PBEsol predicts that LaCuC (P42/mmc, No. 131) (compare: mixture) has a DFT energy gap at the PBEsol level of 0.00 eV.